Computed values

According to PBEsol, Ta₅VRe₄ (P4/mmm, #123) has a phonon-limited resistivity along the most conductive direction at 300 K, including spin-orbit coupling of 4.45 micro-ohm cm, a ρ_max/ρ_min over crystal directions (SOC included) of 1.97, a phonon-limited resistivity at 77 K from the Ziman formula, including spin-orbit coupling of 0.72 micro-ohm cm, a phonon-limited TCR at 300 K with SOC of 0.370 % per K, a τ_Drude (300 K, SOC) of 37.7 fs and a PBEsol+SOC intraband plasma frequency of 4.94 eV.

According to PBEsol, D022 TaNi₃ (I4/mmm, #139) has a phonon-limited resistivity along the most conductive direction at 300 K, including spin-orbit coupling of 8.73 micro-ohm cm, a ρ_max/ρ_min over crystal directions (SOC included) of 1.47, a phonon-limited resistivity at 77 K from the Ziman formula, including spin-orbit coupling of 1.24 micro-ohm cm, a phonon-limited TCR at 300 K with SOC of 0.374 % per K, a τ_Drude (300 K, SOC) of 27.7 fs and a PBEsol+SOC intraband plasma frequency of 4.25 eV.